Computed values

1. Na2In2OSe3 in C2: MACE-MPA-0+D3(BJ) (machine-learned potential) (remark: without LO-TO splitting) ω_max(Γ) 519 cm⁻¹
2. tetragonal Al₂PtNb in P4/mmm, +1.5% uniaxial strain along [001], other dimensions held: SevenNet-l3i5 (machine-learned potential) (remark: without LO-TO splitting) ω_max(Γ) 348 cm⁻¹
3. monoclinic NiCoIr₂ in C2/m, +1.5% uniaxial strain along [100]: MACE-MPA-0 (machine-learned potential) (remark: without LO-TO splitting) ω_max(Γ) 214 cm⁻¹
4. monoclinic Zn₃Cd₃Te₅Se in Cm, on the lattice of Pb3Zn3Te5Se: rVV10 (remark: without LO-TO splitting) ω_max(Γ) 231 cm⁻¹